Calculated properties

With r2SCAN, we obtain for Sb<sub>2</sub>O<sub>2</sub>Se (Immm, no. 71) (under 1.5 GPa) a longest distance from Se to its first shell of neighbours of 2.854 Å and a change in volume of -1.715 %.
Calculations on CuBSSe (Cc, no. 9) (under 12 GPa) with HSE06 yield a longest distance from Se to its first shell of neighbours of 2.024 Å and a change in volume of -8.848 %.